Calculated properties

TiTaSi4 in Amm2, neutral Ta on the Ti site, relative to the pure elements, supercell of 30 atoms | MACE-MPA-0 (machine-learned potential) | formation enthalpy 0.63 eV
Ru2Pt in Immm, neutral Ru on the Pt site, Pt-rich case, periodic cell with 27 atoms | r2SCAN | formation enthalpy 0.24 eV
Al3BN4 in P-42m, neutral Al self-interstitial, in-plane strain: +2.4% biaxial, plane: (001), cell size: 32 atoms, μ_i = μ_i(pure element) | PBEsol | formation enthalpy 4.23 eV
tetragonal SrTiO3 in I4/mcm, neutral Ti-on-Sr antisite, 40-atom cell, from the pure elements | r2SCAN (remark: doubtful: it includes the strain energy of another functional's geometry) | formation enthalpy 3.96 eV
Mg2Zn5O7 in R3m, neutral O vacancy (site 3 of 7), relative to the pure elements, supercell of 42 atoms | PBEsol | formation enthalpy 3.79 eV
Ti2AlCu in P4/mmm, neutral Ti-on-Cu antisite, 32-atom cell, from the pure elements | PBEsol | formation enthalpy 0.93 eV
MgHg2N2 in P-3m1, neutral N vacancy, relative to the pure elements, supercell of 35 atoms | LDA (remark: doubtful: it includes the strain energy of another functional's geometry) | formation enthalpy -1.84 eV
Hf3Si3N8 in R3, neutral Cu interstitial defect, relative to the pure elements, supercell of 28 atoms | PET-OMat-S (machine-learned potential) | formation enthalpy 2.33 eV
niobium diselenide (NbSe2) in P63/mmc, neutral Se vacancy, Nb-rich case, periodic cell with 24 atoms | PET-OMAD-S (machine-learned potential) (remark: doubtful: it includes the strain energy of another functional's geometry) | formation enthalpy 1.33 eV
beta-silicon nitride in P63/m, neutral Si vacancy, Si-rich case, periodic cell with 28 atoms | PET-OMat-S+D3(BJ) (machine-learned potential) | formation enthalpy 11.63 eV
Ga3AlPAs3 in Pm, neutral Ga on the P site, relative to the pure elements, supercell of 32 atoms | SCAN (remark: doubtful: it includes the strain energy of another functional's geometry) | formation enthalpy 2.78 eV
Ti2BSn in P63/mmc, neutral Ti vacancy, 32-atom cell, from the pure elements | PET-OMat-S (machine-learned potential) | formation enthalpy 5.00 eV
ZnSiH6 in Imma, neutral Si vacancy, relative to the pure elements, supercell of 32 atoms | PET-OMat-S (machine-learned potential) | formation enthalpy -0.37 eV
δ-Pd2Al3, neutral Al vacancy (11-fold site), Pd-rich case, periodic cell with 30 atoms | LDA (remark: doubtful: it includes the strain energy of another functional's geometry) | formation enthalpy 1.36 eV
SnGe3Te4 in Cm, neutral Te vacancy (site 1 of 3), relative to the pure elements, supercell of 24 atoms | r2SCAN (remark: doubtful: it includes the strain energy of another functional's geometry) | formation enthalpy 1.46 eV
Mg2AlIn in P2/m, neutral Al on the Mg site (next to 4 Al, 2 In and 6 Mg), relative to the pure elements, supercell of 32 atoms | PBEsol | formation enthalpy 0.26 eV
InGaMgO4 in R3m, neutral In on the Ga site, relative to the pure elements, supercell of 28 atoms | LDA | formation enthalpy 1.41 eV
Na2MnCoAs2 in P-4m2, neutral Co vacancy, relative to the pure elements, supercell of 24 atoms | PBE (remark: doubtful) | formation enthalpy 0.61 eV
Ti2SiGe in P2/m, neutral Si vacancy, relative to the pure elements, supercell of 24 atoms | r2SCAN (remark: doubtful: it includes the strain energy of another functional's geometry) | formation enthalpy 2.04 eV
hafnium tetrachloride (HfCl4) in P-1, neutral Cl vacancy (1-fold site), Cl-rich case, periodic cell with 30 atoms | PET-OMat-S+D3(BJ) (machine-learned potential) | formation enthalpy 3.35 eV
demicheleite-(I) (BiSI) in Pnma, neutral Bi-on-S antisite, 24-atom cell, from the pure elements | LDA (remark: doubtful: it includes the strain energy of another functional's geometry) | formation enthalpy 1.77 eV
ZrTiNbN3 in Imm2, neutral Zr on the Ti site, relative to the pure elements, supercell of 30 atoms | PW91 (remark: doubtful: it includes the strain energy of another functional's geometry) | formation enthalpy 0.35 eV
ZrNb2TaSi8 in C222, neutral Nb vacancy, relative to the pure elements, supercell of 36 atoms | r²SCAN+rVV10 (remark: doubtful: it includes the strain energy of another functional's geometry) | formation enthalpy 4.15 eV
cobalt distannide (CoSn2) in I4/mcm, neutral Co vacancy, Sn-rich case, periodic cell with 24 atoms | PBEsol | formation enthalpy 0.23 eV
WMoS3Se in R3m, neutral Se vacancy, 24-atom cell, from the pure elements | rev-vdW-DF2 | formation enthalpy 2.62 eV
TaSiAs in P4/nmm, neutral O interstitial, 24-atom cell, from the pure elements | SevenNet-l3i5 (machine-learned potential) | formation enthalpy -0.92 eV
AlAs in Imm2, neutral Al interstitial, under -1.6% of biaxial strain in the (110) plane, 32-atom cell, Al-rich | PBE (remark: doubtful: it includes the strain energy of another functional's geometry) | formation enthalpy 3.90 eV
HfZr2CN2 in P3m1, neutral Hf-on-Zr antisite (next to 3 C and 3 N), 24-atom cell, from the pure elements | PET-OMat-S (machine-learned potential) | formation enthalpy -0.08 eV
cubic strontium fluoride, neutral F vacancy, F-rich case, periodic cell with 24 atoms | LDA | formation enthalpy 7.03 eV
InGa2AlO6 in R3, neutral Al on the Ga site (site 2 of 2), relative to the pure elements, supercell of 40 atoms | PBEsol | formation enthalpy -2.89 eV
Sn2Ge3SiN8 in Pm, neutral N vacancy (site 7 of 8), relative to the pure elements, supercell of 28 atoms | PBE (remark: doubtful) | formation enthalpy 0.86 eV
Ga3AlO6 in R3, neutral Al vacancy, relative to the pure elements, supercell of 40 atoms | SevenNet-l3i5 (machine-learned potential) | formation enthalpy 11.84 eV